DFT results

Compound; Case; Method; Remark; Binding energy (positive if bound) relative to interstitial H 7.0 Å into the 4H-SiC (Fermi level at the CBM of 4H-SiC) [eV]
V_Si-H complex near the interface of SiO2 on polar 4H-SiC faces; at a depth of 0.7 Å in 4H-SiC, measured from interface 1 between its Si face (0001) and SiO2; DFT-HSE06; "one site in one model; not checked against measurements"; 3.25